Simulation summary

Formula	Space group	System	Method	Remark	Result	observed
monoclinic KFeSe2 (potassium iron selenide)	No. 15	-	PBEsol+U	-	maximum local spin moment 3.608 Bohr magnetons	ordered moment 3 μB (for Fe, moment perpendicular to chain)
monoclinic InGa2N3 (indium gallium nitride)	No. 8	+3% (001) biaxial strain, out-of-plane dimension fixed	PBEsol	-	hole eff. mass (directional harmonic avg.) 0.207 m0; energy relative to the unstrained structure 25.67 meV per atom; mean in-plane stress σ∥ (positive = tensile) 10.29 GPa	-
rhombohedral Ga5AlN6 (gallium aluminum nitride)	No. 146	under uniaxial strain of -1% in the [0001] direction	PBEsol+D3(BJ)	-	electron effective mass m* 0.20 m0	-
NbZr2O6	P-3m1	+1.2% biaxial strain in the (0001) plane	r2SCAN	doubtful: the average over energy may be far from the value at the Fermi level itself, and can even change the other way	average DOS within approximately ±0.2 eV of the Fermi level 0.709 states/eV per atom	-
Na4PbCTe	R3m	-	HSEsol	-	calculated smallest direct gap 1.725 eV	-
monoclinic Hg2CrO4 (mercury chromium oxide)	No. 15	-	r2SCAN+rVV10	-	mean bond length between the Cr site and its 4 nearest neighbours 1.665 Å	-
tetragonal ZnSnO2 (zinc tin oxide)	No. 99	-	MACE-MPA-0 (machine-learned potential)	doubtful: it includes the strain energy of another functional's geometry	formation energy per atom -1.24 eV/atom	-
LiCaGa	P-6m2	on the lattice of LiCaSn	PBEsol	without LO-TO splitting	highest optical phonon frequency at Γ 316 cm-1	-
tetragonal SeSn5Te4	No. 139	-	PBEsol	-	bulk elastic modulus 48 GPa	-
trigonal Al2CCaGe	No. 156	-	PBE	-	average DOS within approximately ±0.2 eV of the Fermi level 0.204 states/eV per atom	-
orthorhombic tungsten trisulphide	No. 74	ε_biax = +1% in the (010) plane	GFN1-xTB (tight binding)	-	cell volume per atom 19.7 Å³ per atom	-
monoclinic Au3Cu5O4 (gold copper oxide)	No. 5	-	r2SCAN	-	crystallographic density Dx 9.230 g/cc; mean nearest-neighbour distance 1.897 Å; unit-cell parameter a 6.126 Å; b 6.312 Å; lattice constant c 9.055 Å; lattice angle β of the conventional cell 91.84 degrees	-
Ga2AlPAs2	I-4m2	-3.6% biaxial strain in the (100) plane, other dimensions held	GW (G0W0@PBE)	-	calculated smallest direct gap 1.767 eV	-
rhombohedral S3Se2Zn5	No. 160	-	LDA	-	calculated electronic band gap 1.59 eV	-
rhombohedral manganese(II) selenide	No. 166	+1.5% (0001) biaxial strain, out-of-plane dimension fixed	PBEsol	-	total magnetic moment per atom 0.00 μB/atom	-
ThCr2Si2-type As2LaPd2	-	-	PET-OMAD-S (machine-learned potential)	without LO-TO splitting	highest optical phonon frequency at Γ 238 cm-1	-